Calculated properties

BiSbSe3, free-standing 2D crystal by HSE06@PBE → E_vac − E_CBM 4.7 eV
SbI3, sheet by HSE06 → E_vac − E_CBM 3.9 eV
SnSSe, free-standing 2D crystal, uniaxial strain of +2.4% parallel to the shortest primitive vector by PBEsol+SOC (remark: doubtful) → E_vac − E_CBM 5.6 eV
MoSeTe, free-standing 2D crystal, ΔL/L0 = +1.5% along the in-plane direction orthogonal to a shortest lattice vector, other dimensions clamped by HSE06@PBE (remark: doubtful) → E_vac − E_CBM 3.9 eV
ZnCl2, free-standing 2D crystal, strained +2% along both in-plane axes by r²SCAN+D3(BJ) → E_vac − E_CBM 3.0 eV
GeBi2Te4, free-standing 2D crystal by SCAN → E_vac − E_CBM 4.2 eV
WMoO6, sheet, +2% biaxial strain in its plane by r2SCAN (remark: doubtful) → E_vac − E_CBM 8.8 eV
Bi2ScSbSe2Te4, free-standing 2D crystal, strained +3% along both in-plane axes by PBE (remark: doubtful) → E_vac − E_CBM 4.8 eV
WMoS4, free-standing 2D crystal by PBEsol → E_vac − E_CBM 4.0 eV
ScSbS3, sheet by PBEsol (remark: doubtful) → E_vac − E_CBM 4.1 eV
Ga2TeSe, free-standing 2D crystal, εxx = +4.5%, other strain components zero, x ∥ shortest lattice vector by PBE (remark: doubtful) → E_vac − E_CBM 4.7 eV
Bi2SSeTe, sheet by PBE (remark: doubtful) → E_vac − E_CBM 5.1 eV
Bi2Se2Te, free-standing 2D crystal, strained -0.8% along both in-plane axes by HSE06@PBE → E_vac − E_CBM 4.3 eV
ZnSnBr6, free-standing 2D crystal, strained +1% along both in-plane axes by PBEsol → E_vac − E_CBM 5.0 eV
ZrSnS4, free-standing 2D crystal by LDA → E_vac − E_CBM 6.6 eV
ScTeCl, free-standing 2D crystal by LDA → E_vac − E_CBM 5.1 eV
WMoSe4, sheet by LAK → E_vac − E_CBM 3.6 eV
MgSn3O4, free-standing 2D crystal by PBE (remark: doubtful) → E_vac − E_CBM 2.7 eV
PdSeO3, free-standing 2D crystal, strained +3% along both in-plane axes by PBEsol → E_vac − E_CBM 4.2 eV
InCl, sheet by r2SCAN → E_vac − E_CBM 2.4 eV
Hf2Ti2S4TeSe3, free-standing 2D crystal, uniaxial strain of +1.5% parallel to the shortest primitive vector by revPBE (remark: doubtful) → E_vac − E_CBM 5.2 eV
HfSSe, free-standing 2D crystal, strained -0.5% along both in-plane axes by HSE06@PBE → E_vac − E_CBM 4.6 eV
Sb2SSeI2, free-standing 2D crystal, strained -1.5% along both in-plane axes by HSE06@PBE → E_vac − E_CBM 4.1 eV
ZrS2, free-standing 2D crystal, strained +1% along both in-plane axes by PBE → E_vac − E_CBM 5.2 eV